| formula | symmetry | system | functional | remark | result |
|---|---|---|---|---|---|
| alpha-Al2O3 | R-3c | Ni on Al's site, charge -1, spin 1, about C3 symmetry, nucleus: Al with 6 O at 1.82 to 1.98 Å, 3.52 Å from the atom with the most spin, mean of 3 alike | HSE | - | quadrupole coupling constant C$_Q$(²⁷Al) -3.49 MHz; nuclear quadrupole coupling asymmetry η 0.73; spin-up minus spin-down electron count in the atom's Voronoi cell 0.002 electrons; atomic p spin population ρ$_p$ (PAW sphere) 0.001 electrons |
| aluminum nitride | - | Ga$_{Al}$-Ca$_{Al}$, charge 0, spin 1/2, about C1 symmetry, nucleus: Al with 4 N at 1.86 to 1.90 Å, 1.9 Å from the atom with the most spin | DD-PBE0 on HSE06 geometries | - | quadrupole coupling constant C$_Q$(²⁷Al) 6.25 MHz; spin-up minus spin-down electron count in the atom's Voronoi cell -0.004 electrons |
| baddeleyite-type hafnia | - | Nb$_{Hf}$-Al$_{Hf}$, charge +1, spin 1/2, about C1 symmetry, nucleus: Al with 6 O at 1.84 to 2.09 Å, part of the defect, 2.07 Å from the atom with the most spin | DD-PBE0 on HSE06 geometries | a lower, rearranged state exists; the sign means little, as η is near 1 | quadrupole coupling constant C$_Q$(²⁷Al) -6.09 MHz |
| rutile TiO2 | P42/mnm | Al on Ti's site next to F on O's site, charge +1, spin 1/2, about C1 symmetry, nucleus: Al with 5 O at 1.85 to 1.94 Å and 1 F at 1.92 Å, part of the defect, 1.94 Å from the atom with the most spin | r2SCAN on HSE06 geometries | the sign means little, as η is near 1 | quadrupole coupling constant C$_Q$(²⁷Al) 3.56 MHz |